crystal, symmetry, theory, mean distance from the Cr site to its 6 nearest neighbours [Å]
Ta2Nb2CrN5, "C2/m, no. 12", DFT-PBEsol, 2.098
Hf2ZrCrC4, "C2/m, no. 12", DFT-PBE, 2.211
LiCrS2, "C2/m, no. 12", DFT-PBEsol, 2.378
Ta2W3CrC6, "Cm, no. 8", DFT-PBEsol, 2.157